{"compound": "Sr3OS2", "space_group": "P-3m1", "method": "mBEEF", "harmonic mean of the directional hole effective masses [m0]": 0.692}